DFT results

According to r2SCAN meta-GGA, Ni3IrTi4 (R-3m) (-0.8% biaxial strain in the (0001) plane) has a density of states within about 0.2 eV of the Fermi energy of 1.132 states/eV per atom, a strain energy of 1.299 meV per atom and a ⟨σ∥⟩ (tension positive) of -1.939 GPa.